| compound | system | method | remark | result |
|---|---|---|---|---|
| low-cristobalite SiO2(101) with surface fluorine at an areal density of 4.9 nm⁻² | Al atom (bonded to 2 C and Cl, and to F of the surface) of intact adsorbed AlMe2Cl, coverage 0.61 per nm² | HSE06 ΔSCF on r2SCAN+rVV10 geometries | not checked against measurements | core-level Al 2p3/2 binding-energy shift (relative to Al bonded to 2 C and Cl in gaseous AlMe2Cl) -0.78 eV |
| an isolated pair of neutral C and Tl atoms | lowest electronic state found, relative to the separate atoms | scalar-relativistic CCSD(T) | not checked against measurements; lacks spin-orbit coupling, which matters here | interaction energy (0.8 Å apart) 154.0 eV; interaction energy (0.9 Å apart) 94.51 eV; interaction energy (1 Å apart) 59.08 eV; interaction energy (1.1 Å apart) 37.13 eV; interaction energy (1.2 Å apart) 23.12 eV; interaction energy (1.3 Å apart) 14.05 eV |